[hybrid DFT (HSE06)] tetragonal CaAuZn2Pb (space group I4mm): D(E) averaged from about 0.2 eV below to about 0.2 eV above EF = 0.387 states/eV per atom, elastic constant C44 = 20.72 GPa
[hybrid DFT (HSE06)] monoclinic Ta3Mo (space group P2/m): D(E) averaged from about 0.2 eV below to about 0.2 eV above EF = 0.864 states/eV per atom, average Fermi velocity = 4.953 10⁵ m/s
[hybrid DFT (HSE06)] tetragonal HfZrV2Ge2 (space group I4mm): D(E) averaged from about 0.2 eV below to about 0.2 eV above EF = 0.384 states/eV per atom
[DFT-PBEsol] Cu2GaAl (space group C2/m): D(E) averaged from about 0.2 eV below to about 0.2 eV above EF = 0.316 states/eV per atom, average Fermi velocity = 8.794 10⁵ m/s
[optB88-vdW] rhombohedral Pt2Co3 (space group R-3m), on the lattice of Pt2Cu3: D(E) averaged from about 0.2 eV below to about 0.2 eV above EF = 1.062 states/eV per atom, near-EF spin polarization = -65.12 %, largest on-site spin moment = 1.844 μB
[DFT (LDA)] rutile niobium dioxide: D(E) averaged from about 0.2 eV below to about 0.2 eV above EF = 0.494 states/eV per atom
[r2SCAN+SOC] orthorhombic TaRh2Zn (space group Pmmm): D(E) averaged from about 0.2 eV below to about 0.2 eV above EF = 0.512 states/eV per atom, average Fermi velocity = 4.523 10⁵ m/s
[WC] tetragonal Ta3CuZn2 (space group P4/mmm): D(E) averaged from about 0.2 eV below to about 0.2 eV above EF = 0.559 states/eV per atom